First-principles data

Ba₄Sr₃O₁₂ (C2/c) by HSE06 hybrid DFT → calculated min. direct gap 3.95 eV, calculated fundamental gap including spin–orbit effects 3.61 eV, density ρ 5.21 g/cm3, energy relative to competing phases 63 meV atom⁻¹
CrBeO₄ (I-4) by HSE06 hybrid DFT → calculated min. direct gap 4.09 eV